Simulation summary

crystal  space group  observed  method  ΔE_f [eV/atom]
ordered CsZnAs0.25P0.75  Imm2, orthorhombic  -  MACE-MPA-0 (machine-learned potential)  -0.42
Al7P2As2Sb3  R3m  -  r²SCAN  -0.44
Cu3Al  I4/mmm, tetragonal  Cu3Al (phase not stated): formation enthalpy = -16.8 kcal/mol (298 K)  r²SCAN  -0.20
SrPbCu2P2  P-3m1, trigonal  -  PBEsol  -0.45